DFT results

(110) ZrScN₂ surface [P4/mmm] by r2SCAN -> workfunction 2.04 eV
AlInSb₂ [P4̄m2] by HSE06 -> calculated band gap E_g 1.17 eV
GeSiS₄ [I4̄] by r2SCAN -> shear modulus G 19 GPa, E 46 GPa
In₂SiS₃ [P1̄] by optB86b-vdW -> V/N 25.1 Å³/atom
IrSb [P63/mmc], (10-10) surface by r2SCAN -> E_ads(H) from r2SCAN -0.55 eV, E_ads(S) from r2SCAN -0.42 eV, r²SCAN adsorption energy difference ΔE_H* − ΔE_S* -0.13 eV
Sc2MoO6 [P321] by r²SCAN+rVV10 -> volumetric mass density 4.51 g/cc, E_hull (compound itself excluded from the hull) 6 meV atom⁻¹, cohesive energy E_c 6.61 eV per atom
BiMg24Al15N32 [P1] by r²SCANh -> calculated energy gap including spin-orbit interaction 2.34 eV, volumetric mass density 3.45 g/cc, E_hull (compound itself excluded from the hull) 155 meV atom⁻¹
PbFCl-type bismuth oxide bromide by r²SCAN+rVV10 -> volumetric mass density 8.08 g/cc, E_hull (compound itself excluded from the hull) -90 meV atom⁻¹, cohesive energy E_c 3.59 eV per atom [experimental value: density = 8.08 g/cm³ (tetragonal, 298 K)]
IrGe4 [P3121], interstitial Fe by r2SCAN -> binding energy of an extra iron atom to the host lattice -1.32 eV, volume occupied by a single inserted Fe atom 10.0 Å^3, change in total magnetic moment of the cell on adding one Fe atom 2.4 μB
(112) Fe₄MnSiB₂ surface [I4/mcm] by r2SCAN -> surface energy γ 2.41 J/m^2
beta-As2Te3 [R-3m], interstitial O by r²SCAN+rVV10, against HSE06's band edges (remark: relaxed again to a volume 9% larger than its try's) -> depth of the defect's deepest level from the nearer band edge 0.05 eV
CdIr2O6 [P-31m], neutral O vacancy by r2SCAN -> vacancy-induced change in total magnetic moment 0.00 μB
MoLa₆O₁₂ [R3̄] by HSE06 -> calculated lowest direct bandgap 3.72 eV
strontium zirconium selenide [Pnma] by r²SCAN+rVV10 -> shear modulus G 30 GPa, E 75 GPa
FeB-type hafnium monosilicide, dilute Li impurity by r2SCAN -> E_sol(Li) 0.45 eV, solution enthalpy ΔH_sol of Li at the solid solubility limit 0.86 eV, Li-induced volume change per dopant atom -0.4 Å^3, solute–vacancy binding energy of lithium 0.14 eV
(010) WZn₂O₄ surface [C2/c] by r²SCAN+U -> ionization potential (IP) 6.06 eV